[PBEsol ΔSCF on r2SCAN+rVV10 geometries] pristine (0001) facet of α-phase Al₂O₃, surface Al atom (bonded to 3 O, and to N of the adsorbate; 0.1 Å above the adsorbate-free surface's top heavy atom) beside intact adsorbed NF3, coverage 0.73 per nm² (remark: its lab check passed, but had no case like this; at best metastable, as a reacted form is lower): binding energy offset of the aluminum 2p3/2 photoemission peak from the substrate's own peak = 0.23 eV
[PBE0-D3(BJ)//ωB97X-D3(BJ)] gas-phase dissociative electron attachment e⁻ + BH(OMe)2 → BH(OMe)⁻ + OCH3 (remark: not checked against measurements): thermochemical onset at 0 K = 5.59 eV
[GGA-PBEsol] perovskite SrTiO3 with 1 Al for Ti and 1 F for O in 8 formula units, lowest arrangement found, stress-free, space group P1, pseudocubic axes a ≤ b ≤ c, single domain at 0 K and fixed strain (remark: the same calculation in r2SCAN+rVV10 missed its lab check; the cell is polar, so this may be a frozen ferroelectric's response; its symmetry isn't settled; omits the quantum motion that keeps real SrTiO3 non-polar): dielectric constant along a between fields of ±1 MV/cm = 142, a-axis polarisation induced by a field of 1 MV/cm in the less polarisable sense = 11.20 μC cm⁻², dielectric energy density under 1 MV/cm applied in the less polarizable sense along a = 4.54 J/cm³, electric-field-induced polarisation at 1 MV/cm along the softer of the ±a directions = 13.76 μC cm⁻², W_st (1 MV/cm, E ∥ a, softer sense) = 5.13 J/cm³
[transition-state theory on ωB97M-V//PBE0-D3(BJ)] gas-phase reaction SnH3(nPr) → SnH2 + C3H8 (remark: not checked against measurements): log10 k∞ (s⁻¹) at 200 °C = -12.4, log10 k∞ (s⁻¹) at 300 °C = -7.8, log10 k∞ (s⁻¹) at 400 °C = -4.6
[r2SCAN meta-GGA] interstitial C impurity in the Σ23 (5 1̄4 3)/(5̄ 1̄3 6) asymmetric boundary of bcc Mo, misorientation angle 40.5°, site ranked 61 of 82 from the most stable by a learned potential, 0.66 solute atoms per nm²: minimum C-Mo distance = 1.99 Å, QTAIM (Bader) atomic charge of the C solute = -1.49 e, Voronoi polyhedron volume of the C impurity = 10.6 Å³
[DD-PBE0] amorphous In-Ga-Zn oxide (In:Ga:Zn = 2:1:2) (remark: a learned potential made the glass): ε_∞ = 3.77
[transition-state theory on rev-vdW-DF2//r2SCAN+rVV10] amorphous HfO2 with 6.7 OH per nm², pentakis(dimethylamido)tantalum adsorbed, 1.19 nm² cell (remark: not checked against measurements; a lower, reacted state exists; one patch of a glass that a learned potential made): Arrhenius parameter E_a of molecular desorption at 250 °C = 1.01 eV, log10 of the molecular desorption rate constant in s⁻¹ at 150 °C = 8.1, log10 of the molecular desorption rate constant in s⁻¹ at 250 °C = 10.5, log10 of the molecular desorption rate constant in s⁻¹ at 350 °C = 12.0, log10 of the molecular desorption rate constant in s⁻¹ at 450 °C = 13.1
[HSE06 on r2SCAN+rVV10 geometries] tetragonal (P42/nmc) HfO₂ doped with 50 at.% Zr (cation basis), stress-free, one quasi-random Hf16Zr16O64 cell (remark: the same calculation in r2SCAN+rVV10 missed its lab check): energy above the polar orthorhombic phase (Pca2_1) = 54.1 meV per formula unit
[r2SCAN on HSE06 geometries] c-BN, point defect V(B), charge -1, spin 1, about Cs symmetry, nucleus: B with 4 N at 1.49 to 1.58 Å, 3.06 Å from the atom with the most spin (remark: in a test radical the isotropic part was over 25% off the all-electron value): a_iso(¹¹B) = -6.33 MHz, axial part b of the boron-11 hyperfine tensor (where A∥ = a + 2b) = 0.75 MHz
[r2SCAN+rVV10] otherwise clean InP(001) with the (2×4) mixed-dimer reconstruction, reaction AsH3(g) + CH3* → AsH2* + CH4(g) (exchange with a surface group; the molecule's H atom bonds to the surface group's C atom, and the rest of the molecule stays on the surface) at a surface In atom, a neighbouring P bears H, 2.77 nm² cell (remark: not checked against measurements): activation energy from the adsorbed state = 1.23 eV, ΔE‡ measured from the infinitely separated reactants = 0.95 eV, reverse reaction barrier relative to the adsorbed product state = 2.16 eV, E_a,overall incl. desorption (largest energy increase from any state to a later one) = 1.23 eV
[r2SCAN+rVV10] a single Mn adatom on monolayer 1T-HfS2 (remark: this method missed its lab check on barriers; may depend on the cell and k-mesh): lowest-barrier direction's hop activation energy = 0.613 eV
[HSE06 on r2SCAN geometries] low-density amorphous InGaZnO₄ (5.53 g/cm³), Zn atom (bonded to 4 O; 2.66 Å from the defect) at interstitial H (charge -1; as H on metal; nearest metals In at 1.7 Å, Zn at 2.7 Å, In at 2.7 Å, Zn at 3.9 Å and Ga at 3.9 Å) (remark: such values missed their lab check; a learned potential made the glass; usually not the lowest form at this charge; includes a lasting rearrangement of the glass): ⁶⁷Zn quadrupole coupling constant (C_Q) = 33.2 MHz
[HISS] Ga dangling bond with two As and one O back-bond near the Al₂O₃/Ga-terminated GaAs(001) interface, 0.8 Å into the GaAs from interface 1, the upper cation-terminated (001) face of GaAs against Al2O3, total charge 0, reaction: Ga• + H2O → Ga-OH + H (remark: one path at one site in one model; the released atom ends up bonded, not free; an end point may not be fully relaxed; more than one step, with one saddle converged; not checked against measurements): E_TS − E(DB⁰) − E(H₂O, gas) = 0.48 eV
[r2SCAN+rVV10] polar orthorhombic (Pca21) Hf0.5Zr0.5O2 with Y on 6.25% of the cation sites, Gd on 6.25% of the cation sites and compensating vacancies on 3.12% of the O sites, stress-free, one quasi-random Hf14Zr14Y2Gd2O62 cell, lowest unconstrained path found for polarization reversal in 32 formula units (remark: 4f levels left out): cell volume per cation at the saddle point = 34.12 Å³, calculated band gap (at the transition state) = 3.78 eV
[HSE06 hybrid DFT] yttrium aluminum nitride YAl₃N₄ in Cm, No. 8, point defect Ta(Y), an ordered alloy: nearest-neighbour Ta–N distance, charge state +2 = 1.91 Å, off-center displacement of Ta (charge state +2) = 0.03 Å, nearest-neighbour Ta–N distance, charge state +1 = 1.94 Å, off-center displacement of Ta (charge state +1) = 0.17 Å, nearest-neighbour Ta–N distance, charge state 0 = 1.94 Å, off-center displacement of Ta (charge state 0) = 0.28 Å
[harmonic transition-state theory on RPBE//rev-vdW-DF2] CH₃N(CH₂)CH₃(ads) → CH₃N(CH₂)CH₂(ads) + H(ads) on the Ni(111) surface: log10 of the forward rate coefficient in s⁻¹ at 200 °C = 3.6, log10 of the forward rate coefficient in s⁻¹ at 300 °C = 5.1, log10 of the forward rate coefficient in s⁻¹ at 400 °C = 6.2, base-10 logarithm of the per-site reverse rate constant in s⁻¹ at 300 °C and unit coverages = 6.0
[harmonic transition-state theory on RPBE//rev-vdW-DF2] the reaction C2H6* → C2H5* + H* on Ru(10-15): base-10 logarithm of the per-site reverse rate constant in s⁻¹ at 300 °C and unit coverages = 5.8, log10 of the reaction probability per gas-surface collision at 300 °C = -8.3
[HSE06 hybrid DFT] cubic Sc₂O₃, point defect B(O) (remark: this charge state isn't settled): nearest-neighbour B–Sc distance, charge state -3 = 2.11 Å, off-center displacement of B (charge state -3) = 0.31 Å
[r2SCAN on HSE06 geometries] Si, point defect Cu(Si), charge +1, spin 1, about C3v symmetry, nucleus: Si with 4 Si at 2.35 to 2.38 Å, 5.87 Å from the atom with the most spin, mean of 3 alike (remark: the ground state is unsure): Voronoi spin population of the atom = 0.023 electrons
[r2SCAN-D4/SMD//B3LYP-D4] aqueous-phase scission of the Si-C linkage by OH⁻ in the SiF₃-CH₃ cluster representing an organosilicate low-κ dielectric, 4 further explicit waters, etchant at 1 mol/L, associative path (remark: this method missed its lab check): Gibbs free energy barrier at 25 °C (largest rise from the reactants or any preceding minimum) = 124.1 kJ/mol, log10 k (Eyring, per bond, k in s⁻¹, 25 °C, 1 M etchant) = -8.9
[r2SCAN meta-GGA] amorphous multicomponent oxide with In, Ga and Zn cations in a mole ratio of 1:3:2, Ga atom (neighbours O at 1.82, 1.85, 1.86 and 1.91 Å; nearest metal Zn at 3.13 Å; 4.74 Å from the defect) at an O vacancy holding one H (charge 0; as H on metal; the missing O was bonded to 2 In and 1 Ga; nearest metals In at 1.7 Å, In at 2.0 Å, Ga at 2.2 Å, Zn at 3.4 Å and Zn at 3.5 Å) (remark: not checked against measurements; a learned potential made the glass; this method's Ga and In couplings were 30 to 70% too small in two measured radicals; the isotropic part lacks core polarization; this form is never the stable one in HSE06): ⁶⁹Ga isotropic HFC constant = 53.3 MHz, principal hyperfine parameter A_ii(⁶⁹Ga), smallest by absolute value = 51.5 MHz, ⁶⁹Ga hyperfine coupling A_yy (intermediate-magnitude principal value) = 51.7 MHz, principal value of A(⁶⁹Ga) with the largest magnitude = 56.6 MHz
[LAK on r2SCAN geometries] Ga-Zn-O in the amorphous phase (Ga:Zn at. ratio 1:2), O atom (bonded to 2 Ga and 2 Zn; 3.85 Å from the defect) at interstitial H (charge -1; as a hydroxyl; nearest metals Zn at 2.3 Å, Zn at 2.4 Å, Ga at 2.6 Å, Ga at 2.6 Å and Ga at 2.9 Å) (remark: such values missed their lab check; a learned potential made the glass; metals trap two of the electrons, and in HSE06 such forms are almost never as stable as charge +1): ¹⁷O quadrupole coupling constant (C_Q) = 1.98 MHz
[one-shot HSE06 on r2SCAN+rVV10 orbitals and geometries] free-standing (111) slab of polar orthorhombic (Pca21) ZrO₂ with 5 cation layers, polar axis c, with 3 H2O taken up on each face and 1 × (H⁺ taken off on the positive face and H⁺ added on the negative face) per 46 Å² cell (remark: not checked against measurements; sensitive to the arrangement of H): IE shift vs. bare film (from bulk E_v, avg. of both faces) = -1.42 eV
[ωB97X-D3(BJ)] addition reaction WO₂Cl₂ + HCHO → W(HCOO)(OH)Cl₂ in the gas phase: partial charge on the product's tungsten atom (Hirshfeld scheme) = 0.58 e, partial charge on the product's carbon atom (Hirshfeld scheme) = 0.21 e